Compound  Symmetry  Case  Method  Remark  Result
alpha-silver antimony sulfide  C2/c  S self-interstitial (S_i)  HSE06  further charges may be stable  transition level above valence band (+2/0) 0.24 eV; transition level below conduction band (+2/0) 1.88 eV; transition level above valence band (0/-2) 1.60 eV; transition level below conduction band (0/-2) 0.52 eV
ZnInAsTe  R3m  Sn replacing In (Sn_In)  r2SCAN+rVV10 with HSE06 band edges  -  transition level above valence band (+1/0) 1.01 eV; transition level below conduction band (+1/0) 0.01 eV